Calculated properties

compound, symmetry, theory, result
cubic MgS₂, Pa3̄, r2SCAN+rVV10, E_f -1.14 eV per atom
cubic RbCaIrH₆, F4̄3m, PBEsol, net magnetic moment μ 0.00 Bohr magnetons per atom